Calculated properties

1. carbon (C) [No. 227], substitutional W impurity, net spin 1 μB at charge +1 and 2 μB at charge 0: HISS (remark: such values missed their lab check) vertical emission energy if radiative (electron capture at charge +1) 4.37 eV, vertical photoionization energy (electron release from charge 0) 4.51 eV, vertical emission energy if radiative (hole capture at charge 0) 1.50 eV, vertical photoionization energy (hole release from charge +1) 1.65 eV
2. reaction AlH3(N(CH3)3)* → AlH3* + N(CH3)3* on Al-terminated Al3Ta(110) precovered with 7.2 Cl per nm², 1.4 nm² cell: harmonic transition-state theory on rev-vdW-DF2 (remark: this method missed its lab check on clean surfaces' barriers; the surface itself rearranges; an adsorbed state may be short-lived; the layer has a lower arrangement that the search missed; may include a further rebuilding of the surface; may be too fast, as any rise to the separated fragments isn't counted; further bonds break past the saddle) log10 of the forward rate constant in s⁻¹ (200 °C) 1.5, log10 of the forward rate constant in s⁻¹ (300 °C) 3.7, log10 of the forward rate constant in s⁻¹ (400 °C) 5.2
3. Ru [P63/mmc], dissolved Be: r2SCAN (remark: this method missed its lab check on differences between solutes) equilibrium activation energy of diffusion by vacancies, from its most stable site 4.27 eV
4. hafnium silicate (HfSiO4) [No. 141], interstitial As atom: HSE06 (remark: a lower state may be missing; a charge may not be stable; the carriers may be the host's own; the host's gap may be too narrow; this method missed its lab check) transition level above valence band (-3/-5) 7.21 eV, transition level below conduction band (-3/-5) 0.03 eV
5. zirconium disilicide (ZrSi2) [No. 63], vacancy-mediated migration of Be, on Si's site, paired with a vacancy of Si, axes c < a < b, rich limits set by the pure elements or spontaneous vacancies, ignoring other compounds: optB86b-vdW on r²SCAN geometries (remark: the same calculation in r2SCAN missed its lab check; diffusion in real samples may be far faster) activation energy of diffusion with equilibrium vacancies (Zr-rich) 1.51 eV, activation energy of diffusion with equilibrium vacancies (Si-rich) 2.51 eV
6. reaction Ir(EtCp)(CO)2* + O* → Ir(EtCp)(CO)* + CO2* on Ir(111) precovered with 7.4 O per nm², 1.61 nm² cell: harmonic transition-state theory on r²SCAN+rVV10//rev-vdW-DF2 (remark: the same calculation in rev-vdW-DF2 missed its lab check on clean surfaces' barriers; may be too fast, as any rise to the separated fragments isn't counted) log10 of the forward rate constant in s⁻¹ (200 °C, per site at unit coverages) -7.1, log10 of the forward rate constant in s⁻¹ (300 °C, per site at unit coverages) -3.6, log10 of the forward rate constant in s⁻¹ (400 °C, per site at unit coverages) -1.1
7. monoclinic hafnia, complex of Sc at the Hf position and Sn at the Hf position, charge -1, atom: O with 1 Sn at 2.08 Å, 2 Hf at 2.16 to 2.21 Å and 1 Sc at 2.33 Å, 2.1 Å from the defect: HSE06 ΔSCF on r²SCAN geometries (remark: such values missed their lab check) core-level O 1s binding-energy shift (relative to the same site in the perfect crystal) -0.24 eV, core-level O 1s binding-energy shift (relative to the mean over O's sites in the perfect crystal) 0.02 eV
8. MgZnO2 (Pmc21) with Sb on 3.12% of the Mg sites (6.6×10²⁰ cm⁻³), ordered alloy, periodic array of neutral dopants, at the undoped r2SCAN lattice, no spin-orbit coupling: LAK on r²SCAN geometries (remark: the same calculation in HSE06 missed its lab check) calculated change in the band gap on doping (between the host-like band edges) 0.150 eV
9. C dangling bond (backed by three C, a C on a Si site of the top layer) with added Br near the interface of SiO2 on the polar faces of 4H-SiC (model 4), 1.1 Å into the 4H-SiC from interface 1, the Si face, (0001), of 4H-SiC against SiO2: HSE06 (remark: one site in one model; the site was built around H, so may be tight; a lower structure may be missing; its depth differs with its charge; not checked against measurements) passivation reaction energy (negative if exothermic) exchanging atoms with Br2 molecules (Fermi level at mid-gap of 4H-SiC) -0.29 eV, passivation reaction energy (negative if exothermic) from HBr, releasing 1/2 H2 (Fermi level at mid-gap of 4H-SiC) 0.26 eV
10. In-Ga-Zn oxide (amorphous, 1:2:1 metal atomic ratio), In atom (bonded to 6 O; 2.66 Å from the defect) at interstitial H (charge -1; as a hydroxyl; nearest metals Zn at 2.3 Å, Ga at 2.6 Å, In at 2.7 Å, In at 2.7 Å and In at 2.8 Å): HSE06 on r²SCAN geometries (remark: such values missed their lab check, which had only other elements; a learned potential made the glass; metals trap two of the electrons, and in HSE06 such forms are almost never as stable as charge +1; includes a lasting rearrangement of the glass) quadrupole coupling C_Q of ¹¹⁵In -283 MHz
11. amorphous Si3N4 with 4.3 NH2/nm² and 4.3 NH/nm², band of the antisymmetric N-H stretch of hydrogen-bonded NH2 bonded to Si (one mode per cell) at the reacting site after the step N-H* + HfCl4 → N-HfCl3* + HCl, 1.2 nm² cell: r²SCAN+rVV10 (remark: such values missed their lab check in r2SCAN+rVV10; one small patch, and a learned potential made the glass; the product may have lower forms; rough for a hydrogen-bonded group) anharmonic wavenumber (Morse estimate) 3458 cm-1
12. Co adatom on pseudomorphic 2 ML Ni/Cu(100): PBEsol (remark: the added element's arrangement is assumed) distance to the nearest Ni atom (at the easiest hop's saddle) 2.13 Å, height above the clean surface's outermost atom (at the easiest hop's saddle) 1.53 Å, Bader charge (at the easiest hop's saddle) 0.19 e, magnitude of its Hirshfeld spin moment (at the easiest hop's saddle) 2.15 μB
13. glassy Ga2O3, O atom (bonded to 3 Ga; 3.83 Å from the defect) at interstitial H (charge +1; as a hydroxyl; nearest metals Ga at 2.4 Å, Ga at 2.7 Å, Ga at 3.1 Å, Ga at 3.3 Å and Ga at 3.3 Å): HSE06 on r²SCAN geometries (remark: such values missed their lab check; a learned potential made the glass) quadrupole coupling C_Q of ¹⁷O -5.74 MHz
14. Sb substituting for Si at the coincidence interface of tetragonal MoSi2(110) with two sheets of graphene, one solute atom per 0.71 nm², matched at 4:13 surface cells, rotated by 13.9°, graphene strained by 2.1% and 1.8%: RPBE+D4 (remark: the same calculation in r2SCAN missed its lab check; an idealized interface, with no sites tried inside the graphene) Rice-Wang change in the work of separation per solute atom (negative if embrittling) (solute on the MoSi2 fracture surface) -0.61 eV
15. amorphous Ga-Zn-O with Ga:Zn = 5:1, Ga atom (bonded to 5 O; 1.92 Å from the defect) at an O vacancy (charge +2; the missing O was bonded to 3 Ga; nearest metals Ga at 1.9 Å, Ga at 2.2 Å, Ga at 2.3 Å, Ga at 3.0 Å and Ga at 3.5 Å): r2SCAN (remark: not checked against measurements; a learned potential made the glass; without the cell's charged background, about 0.2 eV higher per unit of positive charge; with the core hole its sign may differ) initial-state Ga 1s binding-energy shift (relative to its element's mean in the defect-free film) 0.20 eV, initial-state Ga 1s binding-energy shift (relative to the same atom without the defect) 0.32 eV
16. α-quartz SiO2(10-10) with 7.6 vicinal silanols per nm², after adsorbing 3.1 HF per nm², 1.31 nm² cell: r²SCAN+rVV10 mean Bader charge before the modification (lifted surface O bonded to 1 H of the added atoms) -1.47 e, mean Bader charge after the modification (lifted surface O bonded to 1 H of the added atoms) -1.22 e